CaCd2As2 in P-3m1, -1.5% biaxial strain in the (0001) plane, other dimensions held
functional: PBEsol+D3
lowest ω_opt(Γ) (< 0 if imaginary): 70.22 cm^-1

Co5Cu3 in P-6m2
functional: PET-OMat-S (machine-learned potential)
lowest ω_opt(Γ) (< 0 if imaginary): 50.01 cm^-1

ordered Cd0.5Hg0.5S in R3m, -0.5% uniaxial strain along [11-20]
functional: PET-MAD-S 1.6 (machine-learned potential)
lowest ω_opt(Γ) (< 0 if imaginary): 25.59 cm^-1

Sr2ZrSnO6 in I4/m
functional: rigid-ion Morse (force field)
lowest ω_opt(Γ) (< 0 if imaginary): -45.41 cm^-1

Mn6PbGe in P4/mmm
functional: PET-OMat-S (machine-learned potential)
remark: not the ground state
lowest ω_opt(Γ) (< 0 if imaginary): 113.0 cm^-1

Sc2V2GeSi in P4mm
functional: PET-OMat-S (machine-learned potential)
lowest ω_opt(Γ) (< 0 if imaginary): 132.7 cm^-1

WSeTe, ultrathin sheet, +2.25% uniaxial strain along a shortest lattice vector
functional: Stillinger-Weber (force field)
lowest ω_opt(Γ) (< 0 if imaginary): 130.3 cm^-1

GaHO2, ultrathin sheet
functional: r2SCAN+D3(BJ)
lowest ω_opt(Γ) (< 0 if imaginary): 76.91 cm^-1